Simulation summary

We ran PET-OMat-S (machine-learned potential) on MnAlSn (Pnma) (-0.8% biaxial strain in the (001) plane) and found that its strain energy is 0.550 meV atom⁻¹ and its mean in-plane normal stress in the tension-positive convention is -0.686 GPa. We ran DFT-PBEsol on tetragonal NiCoZrSi$_{2}$ (#119) (uniaxially strained by +1% along [001]) (remark: without LO-TO splitting) and found that its ω$_{max}$(Γ) is 495 cm-1. We ran AM05 on triclinic CaSrSb$_{4}$ (#2) and found that its DOS within ~0.4 eV of E$_{F}$ is 0.322 states/eV per atom. We ran DFT-PBEsol on orthorhombic AlZnSc$_{2}$ (#51) and found that its volume is 18.4 Å3/atom.